First-principles data

Calculations on the reaction Hf(CF3COO)* + CF3COOH(g) → Hf(CF3COO)2* + H* (on O) at a top Hf atom (originally bonded to 5 O) on adsorbate-free amorphous HfO$_{2}$ (1.19 nm² cell) with RPBE//r²SCAN+rVV10 (remark: not checked against measurements; a state may be metastable; one patch of a glass that a learned potential made) yield a ΔE$_{uptake}$ of the ligand of -0.37 eV.
Calculations on the reaction Zr* + F* + HNMe2(g) → Zr(NMe2)* + HF(g) at the added Zr atom (originally bonded to 6 F) on β-ZrF4(100) with one added ZrF4 unit (1.54 nm² cell) with RPBE//r²SCAN+rVV10 (remark: not checked against measurements) yield a ΔE$_{uptake}$ of the ligand of 1.07 eV.
Calculations on the reaction Al* + F* + SiBr4(g) → AlBr* + SiFBr3(g) at a top Al atom (originally bonded to 5 F) on amorphous form of AlF$_{3}$ (1.39 nm² cell) with HSE06-D3(BJ)//r²SCAN+rVV10 (remark: not checked against measurements; one site of one small amorphous model) yield a ΔE$_{uptake}$ of the ligand of -0.17 eV.
With r²SCAN+rVV10, we obtain for the reaction Zr(CH3)3* + F* + Al(CH3)3(g) → Zr(CH3)4* + AlF(CH3)2(g) at a top Zr atom (originally bonded to 6 F) on β-ZrF$_{4}$ (100) surface (1.54 nm² cell) (remark: not checked against measurements) a ΔE$_{uptake}$ of the ligand of 0.96 eV.
Calculations on the reaction Al* + F* + Hacac(g) → Al(acac)* + HF(g) at a top Al atom (originally bonded to 2 O and 2 F) on amorphous Al$_{2}$O$_{3}$ with 7.2 F/nm² (1.11 nm² cell) with rev-vdW-DF2//r²SCAN+rVV10 (remark: not checked against measurements; one patch of a glass that a learned potential made; the surface is metastable, as it has a lower form) yield a ΔE$_{uptake}$ of the ligand of -0.60 eV.